LuScCCl<sub>2</sub> (space group P2/m) / LAK (remark: doubtful: it includes the strain energy of another functional's geometry) / energy relative to the composition-weighted average of Lu<sub>2</sub>CCl<sub>2</sub> and Sc<sub>2</sub>CCl<sub>2</sub> in their R-3m forms 8.416 meV per atom